Computed values

- O vacancy near the interface of SiO2 on Si0.5Ge0.5(001) strained to Si, 0.1 Å from the interface 2 plane, in Si0.5Ge0.5, coordinated to 2 Si: DFT-HSE06 (remark: one site in one model) net spin moment (charge state 0) 0.00 μB, shortest distance across the vacancy, Si-Si (charge state 0) 2.72 Å
- a 6-atom Ru cluster on bare α-MoO3(010), lowest flat-lying form: r2SCAN+rVV10 shortest Ru-Ru distance within the cluster 2.41 Å, shortest distance to a surface O atom 1.92 Å, net Bader charge on the cluster 3.45 e, net Hirshfeld spin moment on the cluster 3.7 μB, adhesion energy against the free cluster frozen in this shape (positive if bound) 11.15 eV
- beta-silicon nitride, vanadium on the Si site, spin state with total moment 0 μB for defect charge +1 and 1 μB for defect charge 0: DFT-HSE06 (remark: such values missed their lab check) emission width at 0 K (electron capture at charge +1) 0.63 eV
- wurtzite AlN in P63mc, Fe on Al's site, neutral, 5 unpaired electrons, 1e20 defects/cm³, 300 K, relaxation-time approximation: r2SCAN + T-matrix and Boltzmann transport (remark: this method missed its lab check; leaves out scattering by the defect's spin or reorientation) phonon frequency (below which 50% of the heat is carried) 3.5 THz, phonon mean free path (below which 50% of the heat is carried) 520 nm
- acetylacetone (enol) adsorbed on amorphous SiO2 with 4.1 OH per nm², not dissociated, surface concentration 0.69E14 cm-2: rev-vdW-DF2//r2SCAN+rVV10 (remark: the same calculation in r2SCAN+rVV10 missed its lab check; one small patch, and a learned potential made the glass; the surface is metastable, as it has a lower form) adsorption energy (negative if bound) -1.07 eV
- dissociation of adsorbed (CH3)3CNH2 into adsorbed CH3C(CH2)(CH3)NH2 and H on Ru(0001): optB88-vdW//rev-vdW-DF2 (remark: not checked against measurements) reaction energy (each species adsorbed separately) -0.15 eV
- t-phase Hf0.5Zr0.5O2 (P42/nmc) with 18.8% Er (cation-site basis) and 4.69% compensating O vacancies (O-site basis), zero external stress, random alloy modelled by one Hf13Zr13Er6O61 SQS: r2SCAN+rVV10 (remark: not checked against measurements; the tetragonal cell is distorted, and is tetragonal only on average; nearer to cubic than to tetragonal) Hill bulk modulus 208 GPa, Hill shear modulus 90 GPa
- the gas-phase reaction PBr3 + H2O → PBr2(OH) + HBr: transition-state theory on PBE0-D3(BJ) (remark: not checked against measurements; the barrier from the reactants' complex may be much higher) log10 of the rate per molecule in s⁻¹ under 100 Pa of the co-reactant (200 °C) -16.0, log10 of the rate per molecule in s⁻¹ under 100 Pa of the co-reactant (300 °C) -12.7, log10 of the rate per molecule in s⁻¹ under 100 Pa of the co-reactant (400 °C) -10.4